DFT results

crystal  symmetry  system  theory  remark  result
GaAl2As3  I-4m2  (100) surface, film 6.1 angstroms in thickness  HSE06@PBE  -  VBM depth below vacuum 5.65 eV
alpha-sodium metaaluminate  -  (11-20) surface, film 5.7 angstroms in thickness  CHGNet 0.3.0 (machine-learned potential)  -  surface energy 0.78 J/m²
Mg5Au  R32  platinum on the gold site (Pt_{Au}), 1 out of 4  PBE  doubtful  electronic density of states near the Fermi level (within about 0.4 eV) 0.337 states/eV per atom
TiWC2  R-3m  (11-20) surface, 7.6 Å film  LDA  -  mean distance to the closest neighbouring atom 2.064 Å; z_max − z_min of the slab's atomic positions 6.128 Å; minimum interatomic distance 1.994 Å
TiPd4Te6Se4  P3m1  iodine on the tellurium site (I_{Te}) (site 1 of 6), 16.7% I-doped  PBE+D3(BJ)  -  electronic density of states near the Fermi level (within about 0.4 eV) 0.562 states/eV per atom
ordered In0.25Ga0.75As0.25P0.25Sb0.5  Cm  (010) surface, film 4.2 angstroms in thickness  r2SCAN  -  calculated band gap Eg 1.58 eV
karrooite (MgTi2O5)  Cmcm  (001) surface, 5.0 Å film  r2SCAN  -  electron affinity χ 3.04 eV
ordered Mg0.5Zn0.5Te  P3m1  (11-20) surface, film 4.4 angstroms in thickness  PBEsol  -  VBM depth below vacuum 5.84 eV